Calculated properties

When a pair made of a sulfur-for-nitrogen substitution and a scandium-for-aluminum substitution in aluminium nitride (charge 0, spin 1/2, about Cs symmetry, nucleus: Al with 4 N at 1.84 to 1.91 Å, 3.1 Å from the atom with the most spin, mean of 2 alike) is calculated with PBEsol on HSE06 geometries (remark: the sign means little, as η is near 1), the ²⁷Al quadrupolar coupling constant is -3.57 MHz.